DFT results

[DD-RSH-CAM with spin-orbit coupling] niobium vanadium oxide (NbVO₅) (P4/nmm): computed DD-RSH-CAM direct–fundamental gap difference E_g,dir − E_g = 0.00 eV
[DD-RSH-CAM] beta-Si3N4 (P63/m): computed DD-RSH-CAM direct–fundamental gap difference E_g,dir − E_g = 0.24 eV
[DD-RSH-CAM] Al5C3N (P63/mmc): computed DD-RSH-CAM direct–fundamental gap difference E_g,dir − E_g = 0.77 eV
[DD-RSH-CAM with spin-orbit coupling] langasite-type La₃Ga₅ZrO₁₄: computed DD-RSH-CAM direct–fundamental gap difference E_g,dir − E_g = 0.08 eV
[DD-RSH-CAM with spin-orbit coupling] Bi3(TeO6)(BO3) (P63): computed DD-RSH-CAM direct–fundamental gap difference E_g,dir − E_g = 0.09 eV
[DD-RSH-CAM with spin-orbit coupling] Ag2ZnSnS4 (I-4): computed DD-RSH-CAM direct–fundamental gap difference E_g,dir − E_g = 0.00 eV
[DD-RSH-CAM with spin-orbit coupling] magnesium cadmium sulfide (Mg₂CdS₃) (Fdd2): computed DD-RSH-CAM direct–fundamental gap difference E_g,dir − E_g = 0.00 eV
[DD-RSH-CAM with spin-orbit coupling] calcium palladium phosphide (Ca₃PdP₂) (Pnma): computed DD-RSH-CAM direct–fundamental gap difference E_g,dir − E_g = 0.05 eV
[DD-RSH-CAM with spin-orbit coupling] calcium tin phosphide (CaSn₂P₂) (P6₃/mmc): computed DD-RSH-CAM direct–fundamental gap difference E_g,dir − E_g = 0.83 eV
[DD-RSH-CAM with spin-orbit coupling] La₂(CN₂)₃ (C2/m): computed DD-RSH-CAM direct–fundamental gap difference E_g,dir − E_g = 0.05 eV
[DD-RSH-CAM with spin-orbit coupling] rubidium aluminum hydride (RbAlH₂) (Cmcm): computed DD-RSH-CAM direct–fundamental gap difference E_g,dir − E_g = 0.00 eV
[DD-RSH-CAM] hexagonal magnesium boron nitride: computed DD-RSH-CAM direct–fundamental gap difference E_g,dir − E_g = 0.00 eV